PBE gives the (11-20) surface of Co2PtNi2 [R3m] (3.9 Å film) a density of states N(E) averaged over approximately E_F ± 0.2 eV of 1.366 states/eV per atom, a spin polarization near E_F of -70.11 % and a maximum local spin moment of 1.986 μB. RPBE gives Pd6BiSb3Se4 [Cm, no. 8] a density of states N(E) averaged over approximately E_F ± 0.4 eV of 0.357 states/eV per atom and a Pd3Bi2Se2–Pd3Sb2Se2 mixing energy (C2/m endmembers as reference) of -7.191 meV per atom. r2SCAN gives the (001) surface of CuS2 [Pa-3] (8.6 Å film) a density of states N(E) averaged over approximately E_F ± 0.2 eV of 0.628 states/eV per atom. PET-OMat-S (machine-learned potential) gives CoNiAl2 [I4/mmm, no. 139] (remark: without LO-TO splitting) an ω_max(Γ) of 361 1/cm. PBE+D3(BJ) gives In5GaTe2Se4 [Cm, no. 8] a formation energy per atom of -0.39 eV atom⁻¹. PBE gives the (100) facet of NbRuAl2 [I-4m2, no. 119] (5.9 Å film) (remark: doubtful: it includes the strain energy of another functional's geometry) a surface energy per unit area of 1.91 J m-2. MACE-MPA-0 (machine-learned potential) gives the (110) facet of M-YNbO4 (9.6 Å film) a surface energy per unit area of 1.09 J m-2. SevenNet-l3i5 (machine-learned potential) gives Fe_Pt (site 3 of 3) in ordered PtS0.25Se1.75 [Pm, no. 6] (1 in 8) (remark: doubtful: it includes the strain energy of another functional's geometry) a substitution energy of 0.58 eV. PBE predicts that the (110) facet of tetragonal GeS2 [I-42d, no. 122] (9.8 Å film) has an ionization potential of 6.62 eV. RPBE predicts that the (001) facet of BaSeS3 [P21/m, no. 11] (20.4 Å film) has a calculated direct band gap of 1.110 eV. PBEsol predicts that Ti4Fe5CoGa2 [Amm2, no. 38] (remark: doubtful) has a calculated VBM–CBM gap of 0.00 eV. rSCAN predicts that the (010) facet of ordered AlP0.25As0.75 [Cm, no. 8] (9.9 Å film) has an electron affinity χ of 3.81 eV. PBEsol predicts that a neutral O vacancy (6-fold site) in Ba2CaWO6 [I4/m] (30-atom cell) (remark: doubtful) has a total spin moment m_s of the cell of 0.308 μB and a maximum local spin moment of 0.028 μB. HSE06 predicts that an atomically thin sheet of ordered GaTe0.375Se0.125S0.5 has a calculated VBM–CBM gap of 2.57 eV. PBEsol predicts that the (11-20) facet of BaAg2S2 [P-3m1, no. 164] (8.8 Å film) has a calculated direct band gap of 0.989 eV. PBE+D3(BJ) predicts that Pb_Ga (site 5 of 5) in Ga5AlAs6 [P3m1, no. 156] (1 in 15) has a calculated electronic gap between occupied and empty levels of 0.000 eV.